First-principles data

At the DFT-LDA level, the (110) surface of Ti3PN (space group Cmcm) (12.1 Å film) (remark: doubtful: it includes the strain energy of another functional's geometry) shows a surface energy σ of 2.77 J/m².

At the r2SCAN-L level, ScCuOS (101) (space group P4/nmm) (film 9.9 angstroms in thickness) (remark: doubtful: it includes the strain energy of another functional's geometry) shows a surface energy σ of 0.31 J/m².